Calculated properties

monoclinic NiPdTi₂ (Pm) by EAM (force field) (remark: doubtful) → K0 128 GPa
trigonal Ca₃Cd₂Cu₂P₄ (P3̄m1), using the Ca₃Cu₂Zn₂P₄ cell parameters by PET-OMAD-S (machine-learned potential) → K0 93 GPa
monoclinic Al₂InMg₂ (P2/m) by PET-MAD-S 1.6 (machine-learned potential) → K0 49 GPa
tetragonal GePb₃Se₄ (I4/mmm) by DFT (PBEsol) → K0 56 GPa
InGa2BAs4 (R3m) by PET-OMat-S (machine-learned potential) → K0 64 GPa
trigonal CuGe₄ (P3₁21) by DFT (PBEsol) → K0 78 GPa
rhombohedral Cu₃S₃TaTe (R3m) by MACE-MPA-0 (machine-learned potential) → K0 32 GPa
Pd2Ga (C2/m) by PET-OMat-S (machine-learned potential) → K0 139 GPa
Nb3Ir (Pm-3n) by SOGGA → K0 246 GPa
hexagonal Hg₃S₂Te (P6₃mc) by DFT (r2SCAN) → K0 50 GPa
orthorhombic AgTi₂ (Cmmm) by EAM (force field) → K0 106 GPa
InSeBr (P63mc) by rev-vdW-DF2 (remark: doubtful: the cell is unstable against strain in DFT) → K0 24 GPa